Simulation summary

crystal; space group; system; functional; remark; result
transition state in the aqueous oxidation of the Si-H bond of SiH2(CH3)-H (a cluster model of hydrogen-rich SiC or SiCO) by H2O2; -; "3 further explicit waters, etchant at 1 mol/L, one-step oxidation; at this point: Si-O forms, H-O forms, Si-H breaks and O-O breaks"; B3LYP-D4/C-PCM; -; "Si-H distance (bond to the leaving group) 1.555 Å; magnitude of the imaginary frequency 614 cm-1; Si-O distance (forming bond) 1.887 Å; angle between the forming bond and the bond to the leaving group 62 degrees"
CN* → C* + N* on Al/Co-terminated CoAl(110); -; -; RPBE//rev-vdW-DF2; not checked against measurements; reaction energy (each species adsorbed separately) 0.34 eV
S in place of one Ni atom 5.0 Å below the Ni/Si-terminated NiSi(010) surface; -; axes b < a < c; rev-vdW-DF2; this method missed its lab check on pure metals; substitution energy (S taken from gaseous H2S minus H2, Ni returned to ferromagnetic solid Ni) 3.08 eV
bare In0.5Ga0.5As(110); -; "S atom (in F3S, which has no bond to the surface; bonded to 3 F) of reacted SF6 (split into F3S (with no bond to the surface), F (on In), F (on As) and F (on Ga)), coverage 0.69 per nm²"; PBEsol ΔSCF on r2SCAN+rVV10 geometries; "its lab check passed, but had no case like this; the alloy is an ordered stand-in; other products may be lower; less sure, as electrons probably drifted into a level that the hole pulls down; a charge-transfer final state, so the main line may lie higher; functionals disagree widely"; core-level S 2p3/2 binding energy (from the vacuum level of the adsorbate-free surface, calibrated to one measured line) 174.01 eV
Si2N2O; Cmc2_1; interstitial argon atom, in the lowest-energy configuration along its migration path; DFT (PBEsol); not checked against measurements; "lowest principal value of the elastic dipole (positive if it expands the crystal) (charge 0) 9.4 eV; middle principal value of the elastic dipole (positive if it expands the crystal) (charge 0) 11.3 eV; highest principal value of the elastic dipole (positive if it expands the crystal) (charge 0) 14.0 eV"
bixbyite In2O3; Ia-3; rhodium dopant on an indium site, charge +2, spin 1, on the In site with 6 O at a mean 2.18 Å, about Ci symmetry, nucleus: In with 6 O at 2.10 to 2.39 Å, 3.37 Å from the atom with the most spin, mean of 2 alike; HSE06 hybrid DFT; -; "quadrupole coupling eQVzz/h of ¹¹⁵In -167 MHz; field-gradient asymmetry η 0.40; net spin on the atom (in its Voronoi cell) 0.005 electrons; net p spin on the atom (in its PAW sphere) 0.002 electrons; net d spin on the atom (in its PAW sphere) 0.004 electrons"
amorphous In-Ga-Zn oxide (In:Ga:Zn = 1:1:2); -; "Zn atom (bonded to 5 O; 3.27 Å from the defect) at an O vacancy with one H 3.1 Å away (charge -1; as H on metal; the missing O was bonded to 2 Ga and 1 Zn; the metals nearest to the vacant site are In at 1.8 Å, Zn at 2.1 Å, Ga at 2.7 Å, In at 3.0 Å and Ga at 3.1 Å)"; r2SCAN meta-GGA; "such values missed their lab check; a learned potential made the glass; it may ionize in a larger cell; metals trap two of the electrons, and in HSE06 such forms are almost never as stable as charge +1"; "quadrupole coupling C_Q of ⁶⁷Zn -22.5 MHz; field-gradient asymmetry η 0.40"
rutile TiO2; P42/mnm; Ru on Ti's site, net spin 2 μB at charge +2 and 3 μB at charge +1; HSE06 hybrid DFT; "depends on the cell's size; the host itself traps this carrier about as well"; "transition level above valence band (+2/+1) 0.50 eV; transition level below conduction band (+2/+1) 2.92 eV"